Simulation summary

BaTiO3 (space group Amm2), +3% uniaxial strain along [010]
functional: PBEsol+U
conduction-band effective mass: 0.93 m₀
measured: unstrained BaTiO3 (phase not stated): electron mass = 10 m_e (smallest effective mass, slightly oxygen-deficient)

Ge4S2SeTe (space group Cm)
functional: RPBE
remark: doubtful: it relaxed to a cell whose proportions differ from the given one's by over 8%
conduction-band effective mass: 0.25 m₀

BaPbZr2O6 (space group Pmm2), -0.8% uniaxial strain along [001]
functional: DFT-PBEsol
conduction-band effective mass: 0.69 m₀

Sn3GeSi2N8 (space group Pm, no. 6)
functional: PBEsol+D3
conduction-band effective mass: 0.24 m₀

Al4SbAs3 (space group P-43m, no. 215)
functional: PBEsol+D3(BJ)
conduction-band effective mass: 0.16 m₀

Li4YTaO6 (space group C2), +1.6% uniaxial strain along [100]
functional: DFT-PBEsol
conduction-band effective mass: 0.83 m₀

Cd5ZnTe6 (space group P3m1, no. 156)
functional: DFT (LDA)
conduction-band effective mass: 0.06 m₀

WMo3S8 (space group P-6m2, no. 187), +2% biaxial strain in (0001), no Poisson relaxation
functional: DFT-PBE
conduction-band effective mass: 0.61 m₀